Simulation summary

TASK predicts that Sn₂GeSi₅ (Amm2) has a calculated smallest direct gap of 0.816 eV.

PBEsol predicts that K₂HgSiSe₄ (I4̄2m) (remark: without LO-TO splitting) has a highest zone-center phonon of 390 cm⁻¹.

HSE06 gives mu-Nb6Fe7 (R-3m) a calculated band gap of 0.00 eV.

r2SCAN predicts that Pb2Ge3C (P3m1) has a density of states within about 0.2 eV of the Fermi level of 0.184 states/eV per atom.